When K2Cu2TeO6 [C2/m, #12] is calculated with r2SCAN shifted to the HSE06 gap, the direct-transition absorption onset at α = 1 × 10⁴ cm⁻¹ is 3.91 eV, the calculated optical absorption onset relative to Eg is 0.04 eV, the direct-transition absorption onset at α = 10 × 10⁴ cm⁻¹ is 3.92 eV, the direct optical absorption coefficient α at λ = 589 nm is 0.00 per μm and the maximum theoretical PV efficiency for a 0.5-micrometer-thick absorber (direct absorption only) is 0.1 %.
We ran r2SCAN shifted to the HSE06 gap on NaRhGeO4 [Imma, #74] and found that its direct-transition absorption onset at α = 1 × 10⁴ cm⁻¹ is 3.80 eV, its calculated optical absorption onset relative to Eg is 0.37 eV, its direct-transition absorption onset at α = 10 × 10⁴ cm⁻¹ is 3.92 eV, its direct optical absorption coefficient α at λ = 589 nm is 0.00 per μm and its maximum theoretical PV efficiency for a 0.5-micrometer-thick absorber (direct absorption only) is 0.3 %.